| crystal | space group | experimental value | theory | remark | ΔE_f [eV per atom] |
|---|---|---|---|---|---|
| monoclinic Zn5CdO6 | Cm | - | LDA | doubtful: it includes the strain energy of another functional's geometry | -1.52 |
| PbF3 | Fm-3m | - | r2SCAN | - | -2.28 |
| Hf3TaSb4 | R3 | - | r2SCAN | - | -0.46 |
| orthorhombic GaMg | Cmcm | GaMg (I41/a): formation enthalpy = -26 kJ/mol, or -0.13474 eV/atom (referred to solid Mg and solid Ga) | r2SCAN | - | -0.18 |
| BiO2 | C2/c | - | vdW-DF2 | doubtful: it includes the strain energy of another functional's geometry | -1.14 |
| Hf4InSn | P4/mcc | - | HSE06 | doubtful: it includes the strain energy of another functional's geometry | -0.24 |
| triclinic Pd5NiCo6Fe4 | P-1 | - | MACE-MPA-0 (machine-learned potential) | - | 0.07 |
| tetragonal Ir5NbTa4 | P4/mmm | - | r²SCAN+SOC | doubtful: it includes the strain energy of another functional's geometry | -0.63 |
| orthorhombic Al3Ni3Ru2Si2 | Amm2 | - | PBEsol | - | -0.67 |
| orthorhombic SrKBrI2 | Cmcm | - | r²SCAN+rVV10 | doubtful: it includes the strain energy of another functional's geometry | -2.21 |
| CrMnSe4 | P2/m | - | optPBE-vdW | - | -0.49 |
| tetragonal SnAg2MgTe4 | I-42m | - | LAK | doubtful: it includes the strain energy of another functional's geometry | -0.38 |
| hexagonal InSc2Se | P63/mmc | - | r2SCAN | - | -1.15 |
| monoclinic ZnSb2 | P21/c | - | HSE06 | - | -0.12 |
| monoclinic Ni2PtFe4Mn | Cm | - | PET-OMat-S (machine-learned potential) | - | -0.01 |
| RbSb2 | C2/m | - | r2SCAN | - | -0.42 |